First-principles data

Formula; Symmetry; System; expt.; Functional; Remark; Result
PbICl; -; isolated sheet; -; PBEsol; doubtful: the cell and its end members may not have kept one structure; mixing energy relative to isostructural PbI2 and PbCl2 sheets 4.844 meV atom⁻¹
Sn3Si5Ge8; Pmm2; Ga substituting for Si (site 3 of 4), 1 in 10; -; PBE; doubtful; ΔE_sub -0.19 eV
SnCSi4; P1; -; -; PBEsol; -; "D_calc 3.732 g/cm3; mean nearest-neighbour (NN) spacing 2.028 angstrom; length of lattice vector a 6.389 angstrom; cell length b 6.409 angstrom; c 6.409 angstrom; average bond length from Sn to its 4 closest atoms 2.488 angstrom"
ZnO; -; neutral Zn monovacancy, 36-atom supercell; -; PBE; -; "average outward displacement of the defect's nearest neighbors 0.217 angstrom; maximum change in position of a host atom 0.279 angstrom"
SnMgO2; P4/nmm; (100) surface, 9.3 Å film; -; PBE+D3; -; ionization energy 4.93 eV
FeSeS(100) surface; Pmn21; 5.2 Å thick film; -; PBE; doubtful: it includes the strain energy of another functional's geometry; E_surf 1.26 J/m²
Ni; -; substitutional Mn, dopant: Mn, 3.7%; -; PBEsol; -; "DOS within ~0.4 eV of EF 1.405 states/eV per atom; spin polarization ratio near the Fermi energy -61.58 %; total spin moment per cell 20.15 μ_B; highest spin moment of any atom 2.926 μ_B"
ordered BiSbSe1.5Te1.5; Pm; -; -; PET-OMat-S+D3(BJ) (machine-learned potential); -; "G_VRH 17.88 GPa; Hill Young's modulus EH 45.60 GPa; Poisson's ratio νH in the Hill approximation 0.275"
Al2Mg3O6; R3m; -; -; SevenNet-l3i5 (machine-learned potential); -; "G_VRH 53.59 GPa; Hill Young's modulus EH 144.2 GPa; elastic stiffness constant C11 230.0 GPa; elastic stiffness constant C12 146.9 GPa; elastic stiffness constant C13 91.97 GPa; elastic stiffness constant C33 276.3 GPa"
ordered Ge0.8Si0.2; C2/m; substitutional Ga on the Ge site (site 4 of 4), 1/24 substitution; -; PBE; doubtful; ΔE_sub 0.07 eV
BiNbLi2O6; R-3; -; -; HSE06@PBE; -; calculated minimum direct energy gap 3.278 eV
ReMo3S7Te; P3m1; neutral S monovacancy (site 5 of 7), 36-atom supercell; -; r2SCAN; -; DOS within ~0.4 eV of EF 0.242 states/eV per atom
ReNa2I6; R-3; isolated sheet, layer count 1; -; rev-vdW-DF2; -; ionization energy 6.19 eV
ordered Al2.5Ga0.5N2As; P31m; -; -; PBE+D3; -; atomic volume 14.2 A^3/atom
α-AlLiO2; R-3m; -; -; HSE06@PBE; -; "calculated largest gap near EF 8.724 eV; calculated energy separation between the highest filled and lowest empty states 8.724 eV"
ordered Ga0.5Al0.5P0.25As0.75; P1; -; -; SCAN; -; "calculated largest gap near EF 1.418 eV; calculated energy separation between the highest filled and lowest empty states 1.418 eV"
AlPO4; I-4; neutral Al antisite on the P site, referenced to the elemental phases, 30 atoms per supercell, biaxial ε∥ = -1% in (001); -; LDA; doubtful: it includes the strain energy of another functional's geometry; energy of formation 4.55 eV
NiPtCo(010) surface; Imm2; 8.9 Å thick film; -; optB88-vdW; doubtful: it includes the strain energy of another functional's geometry; E_surf 2.54 J/m²
ordered Sn0.5Si0.5O2(110) surface; C2221; 15.3 Å thick film; -; PBEsol; -; ionization energy 8.32 eV
α-cristobalite SiO2; P43212; (001) surface, 8.8 Å film; SiO2 (phase not stated): mean surface energy 0.3 J/m²; PBE; doubtful: it includes the strain energy of another functional's geometry; E_surf 1.89 J/m²
FeAl3Co4; Im-3m; neutral Co monovacancy, 32-atom cell, μi = μi(pure element); -; r2SCAN; -; energy of formation 1.78 eV
ordered In0.75Ga0.25Se0.5S0.5; Pm; -; -; HSE06+D3(BJ)-ATM; doubtful: it includes the strain energy of another functional's geometry; In3GaSe4–In3GaS4 mixing energy (Pm endmembers as reference) 5.879 meV atom⁻¹
Fe6LiGe4; R-3m; -; "a = 5.045, c = 19.66 Å (rhombohedral, hexagonal axes); Fe6LiGe4 (monoclinic, C2/m): density 7.1 g/cm³ (directly measured, not X-ray density)"; PBEsol; -; "length of lattice vector a 4.945 angstrom; c 19.06 angstrom; D_calc 7.807 g/cm3; mean nearest-neighbour (NN) spacing 2.416 angstrom; minimum nearest-neighbour distance 2.404 angstrom"
SmTe; P63/mmc; -; SmTe (NaCl type, Fm-3m): density 6.4391 g/cm³ (powder, 300 K, X-ray diffraction); LDA; -; "length of lattice vector a 4.393 angstrom; c 7.599 angstrom; D_calc 7.269 g/cm3; mean nearest-neighbour (NN) spacing 3.169 angstrom; minimum nearest-neighbour distance 3.169 angstrom"
ordered SrZr0.5Ti0.5O3(100) surface; I4/m; 8.5 Å thick film; -; PBE; -; calculated energy gap 2.87 eV
TiO2-II(100) surface; Pbcn; 9.0 Å thick film; TiO2 (phase not stated): ionisation energy 7.3 eV; PBE; -; ionization energy 7.75 eV
Ge2SiC; Pmm2; substitutional B on the C site, 1/8 substitution; -; PBE; -; "length of lattice vector a 3.323 angstrom; cell length b 3.722 angstrom; c 5.353 angstrom; avg. dopant–NN distance (4 neighbors) 2.090 angstrom; ΔV_atom/V_atom 0.885 %"
A15 Nb3Ge; Pm-3n; -; -; LDA; doubtful: the average over energy may be far from the value at the Fermi level itself, and can even change the other way; DOS within ~0.4 eV of EF 1.037 states/eV per atom
ordered In1.5Ga0.5S3; R3; -; -; PBE0; -; "calculated largest gap near EF 2.231 eV; calculated energy separation between the highest filled and lowest empty states 2.231 eV"
NiRu; C2/m; -; -; LDA; -; "DOS within ~0.2 eV of EF 1.112 states/eV per atom; average vF 3.424 10⁵ m/s"
Sc2GeSiO7; Cm; -; -; PBEsol; doubtful; me* 2.20 m_e
ScInO3; P63/mmc; neutral Sc interstitial, 30-atom cell, from the pure elements; -; PBEsol; doubtful; energy of formation 0.92 eV